First-principles data

SevenNet-l3i5 (machine-learned potential) gives a neutral vacancy on the carbon sublattice in Re2C [P63/mmc, no. 194] (24-atom supercell, Re-rich conditions) a formation energy of 0.97 eV. PBE+D3(BJ) predicts that Ga6P3Sb2As [P1] has a calculated widest gap near the Fermi level of 0.373 eV and a calculated gap between filled and empty levels of 0.373 eV. PW91 gives the (110) face of chalcopyrite CuGaSe2 [I-42d, no. 122] (7.9 Å slab) (remark: doubtful: it includes the strain energy of another functional's geometry) a surface energy of 0.37 J/m2. PBE+D3(BJ) gives HfTiCl8 [P2] (remark: doubtful) an electron effective mass of 4.97 m_e. DFT (PBEsol) gives the (111) surface of TeS3 [Im-3m] (4.8 Å film) an ionization potential of 5.88 eV. DFT (PBEsol) gives nitrogen incorporated on the oxygen sublattice in Na3SbO3 [I-43m, no. 217] (sublattice concentration 1/12) a substitution energy of 4.94 eV. r2SCAN meta-GGA predicts that Co2Pd [P-6m2, no. 187] has a density of states within about 0.4 eV of the Fermi level of 1.076 states/eV per atom, a spin polarisation near the Fermi level of -41.52 % and a largest spin moment on one atom of 2.087 μB. PW91 predicts that iron incorporated on the iridium sublattice in PdCoIr2Si8 [Cmmm, no. 65] (sublattice concentration 1/4) has a density of states within about 0.4 eV of the Fermi level of 0.326 states/eV per atom. DFT (PBE) gives the (0001) face of FeCo2 [P-3m1, no. 164] (6.2 Å slab) a work function of 4.86 eV. PBEsol0 gives neodymium incorporated on the cerium sublattice in ceria (CeO2) (sublattice concentration 1/8) a calculated gap between filled and empty levels of 0.000 eV, a net spin moment of the cell of 2 μB and a largest spin moment on one atom of 2.565 μB. rSCAN gives a sheet of Sn2PbGe3Se6 a calculated band gap of 1.15 eV. DFT (PBEsol) predicts that the (010) face of TiSi [Cmmm, no. 65] (4.2 Å slab) has a density of states within about 0.2 eV of the Fermi level of 0.536 states/eV per atom.